Calculations on monoclinic Ba2SSeSrTe (Pm, #6) with r2SCAN yield a V/N of 36 Å³ per atom.
Calculations on the Sc-Pd-In compound ScPd$_2$In$_2$ (P$\bar{3}$m1) with r2SCAN yield a lattice parameter a of 4.587 Å, a lattice constant c of 5.486 Å, a calculated density of 8.097 g cm⁻³, a mean distance to the closest neighbouring atom of 2.734 Å and a closest atom–atom distance of 2.724 Å.
Calculations on IrSn (P-3m1) with optB88-vdW yield a DOS within ~0.4 eV of E$_F$ of 0.446 states/eV per atom.
Calculations on CaTiIr$_2$Ge (calcium titanium iridium germanide) (I$\bar{4}$m2) with HSE06 yield a DOS within ~0.2 eV of E$_F$ of 0.470 states/eV per atom.
With r2SCAN, we obtain for the neutral In vacancy (V$_{\mathrm{In}}$) in In$_2$Ag$_2$GeO$_6$ (C2/m) (33 atoms per supercell) an average outward breathing displacement of the defect's nearest neighbours of 0.214 Å and a displacement d$_{max}$ of the most displaced host atom of 0.269 Å.
Calculations on Lu replacing Y (Lu$_{\mathrm{Y}}$) in orthorhombic perovskite lanthanum yttriate (1 out of 8) with r2SCAN+rVV10 yield a substitution energy E$_{sub}$ of -0.1 eV.
Calculations on Ca2Zn3Ga4Al (P-4m2) with r2SCAN+SOC (remark: doubtful) yield a DOS within ~0.4 eV of E$_F$ of 0.265 states/eV per atom.
With PBEsol+D3, we obtain for the neutral Sb vacancy (V$_{\mathrm{Sb}}$) in Cs$_3$Rb$_2$CuSb$_2$ (cesium rubidium copper antimonide) (R$\bar{3}$m) (32-atom supercell, elemental reference states) (remark: doubtful: it includes the strain energy of another functional's geometry) an E$_f$ of 4.1 eV.
Calculations on the (110) surface of Sc3Ru2Ir (P4/mmm) (4.5 Å film) with PBEsol yield a DOS within ~0.2 eV of E$_F$ of 1.105 states/eV per atom.
With r2SCAN, we obtain for La$_5$TaNbO$_{12}$ (lanthanum tantalum niobium oxide) (C2) an average nearest-neighbor distance around Nb (CN = 6) of 2.052 Å and an average nearest-neighbor distance around Ta (CN = 6) of 2.024 Å.
Calculations on a two-dimensional (2D) nanosheet of HfZrNbS$_6$ (hafnium zirconium niobium sulfide) (P312) (2-layer-thick film) with vdW-DF-cx yield an E$_{vac}$ − E$_F$ of 5.5 eV.
Calculations on a (001)-oriented surface of Sr-Ag compound Sr$_4$Ag (I4/m) (4.0 Å slab) with PBEsol yield a surface formation energy of 0.5 J/m².